Computed values

[r2SCAN+rVV10] Cs2GeCl4 in P21212: modulus of rigidity (G) = 6 GPa, Young's modulus (Y) = 15 GPa
[r²SCAN] (211)-oriented Ca2 Mg8 Na1 Rh4 surface in #139: γ_surf = 0.9 J m⁻²
[r2SCAN+U] Fe15 Gd1 In1 O48 Si15 in #1: Young's modulus (Y) = 115 GPa
[r2SCAN+rVV10] Ag3 La1 Se3 in #148: ρ_calc = 6.75 g/cm^3, decomposition energy ΔEd (compound minus competing phases) = 34 meV/atom, cohesive energy Ec = 4.02 eV atom⁻¹
[an optimally tuned hybrid (PBE-based, with a spin-orbit correction)] Hg3 S4 Zn1 in #121: min. direct gap minus Eg (optimally tuned hybrid DFT) = 0.00 eV
[r²SCAN] NaAcN2H2 in Cm: ρ_calc = 5.73 g/cm^3, decomposition energy ΔEd (compound minus competing phases) = -43 meV/atom, cohesive energy Ec = 3.89 eV atom⁻¹
[r²SCAN] Cr1 N18 O6 Zr15 in #146, NM calculation: ρ_calc = 5.67 g/cm^3, cohesive energy Ec = 6.89 eV atom⁻¹
[PBEsol] (130)-oriented Al1 Si5 Ta3 surface in #5: γ_surf = 2.5 J m⁻²
[r²SCAN] (010)-oriented B12 C2 Zn1 surface in #74: γ_surf = 1.8 J m⁻²
[r2SCAN+rVV10] In7 Ni9 Rb2 in #164: V/N = 19 Å3/atom
[r2SCAN+rVV10] Cd5 S1 Te4 in #160: ρ_calc = 5.62 g/cm^3, decomposition energy ΔEd (compound minus competing phases) = 31 meV/atom, cohesive energy Ec = 2.50 eV atom⁻¹
[the study of doping limits (r2SCAN, against HSE06's band edges)] Ca1 O2 Zn1 in #62: p-type dopability limit above the valence band edge = 0.67 eV, E_CBM − E_pin for n-type doping = 0.26 eV
[an optimally tuned hybrid (PBE-based)] Ga1 O8 Ti2 V1 in #64: tuned amount of Fock exchange in the short range = 23.9 %, position variance ⟨r²⟩ − ⟨r⟩² of the tuning Wannier function = 1.02 Å²
[r2SCAN+rVV10] NbPo2 in C2/m: formation enthalpy = -0.3 eV atom⁻¹
[r²SCAN] Al2 Ca4 Sb2 Se3 in #12, neutral Se-site vacancy, Se-rich conditions: formation energy E_f = 4.2 eV
[r2SCAN+rVV10] As1 Ge2 Hf1 Te1 Ti1 in #129: modulus of rigidity (G) = 53 GPa, Young's modulus (Y) = 125 GPa
[r²SCAN] Bi2 C6 Zr7 in #164: ρ_calc = 7.61 g/cm^3, cohesive energy Ec = 6.91 eV atom⁻¹, density of states at the Fermi energy = 0.19 per eV per atom
[r2SCAN+rVV10] Se4 Tl2 Zn3 in #115: formation enthalpy = -0.7 eV atom⁻¹
[r²SCAN] As1 Co1 V1 in #62: V/N = 13 Å3/atom
[r2SCAN+rVV10] LiGaS2 in I-42d: total magnetic moment per atom = 0.0 Bohr magnetons per atom
[MS2] MgZr2TiN4 in R-3m, interstitial H: Δμ_tot of the cell upon incorporation of a single H atom = 0.00 μ_B
[r²SCAN] Ge3 O8 Si1 in #14: energy separation to the next conduction band at the CBM = 2.40 eV, minimum splitting between the top two valence bands near the VBM = 0.30 eV, minimum eigenvalue of the hole effective-mass tensor = 1.20 m_e, largest principal effective mass of holes = 1.89 m_e, splitting between the spin-up and spin-down valence band maxima = 0.00 eV, energy separation between the highest and second-highest valence bands at the VBM k-point = 0.61 eV
[G₀W₀@r2SCAN] Cd1 Hg1 In1 O14 Ta3 Tl2 in #2: calculated QP gap at the G0W0 level = 2.14 eV
[PBEsol] Li5Nb8O16 in P-3m1: modulus of rigidity (G) = 57 GPa, Young's modulus (Y) = 143 GPa
[r²SCAN] (011)-oriented Al1 Fe2 Ru1 Sc2 surface in #63: γ_surf = 1.9 J m⁻²
[G₀W₀@r2SCAN (with r2SCAN's spin-orbit coupling added)] As1 In3 P2 in #9: minimum vertical band gap from one-shot GW with spin-orbit coupling = 0.99 eV, calculated ΔEg (direct minus fundamental, SOC-corrected G0W0) = 0.00 eV
[r2SCAN+rVV10] In2 Sc1 Se6 Tl3 in #164: modulus of rigidity (G) = 25 GPa, Young's modulus (Y) = 64 GPa
[r²SCAN] Al5 Cu1 Ti2 in #123: V/N = 15 Å3/atom
[r²SCAN] Ac2 S7 Si2 in #2: formation enthalpy = -1.6 eV atom⁻¹
[r²SCAN] O5 Sb2 in #15: total magnetic moment per atom = 0.0 Bohr magnetons per atom
[r2SCAN+rVV10] Re1 S35 W18 in #156: total magnetic moment per atom = 0.0 Bohr magnetons per atom
[r²SCAN] La1 O4 Rb1 Si1 in #62: ρ_calc = 5.21 g/cm^3, decomposition energy ΔEd (compound minus competing phases) = 9 meV/atom, cohesive energy Ec = 6.10 eV atom⁻¹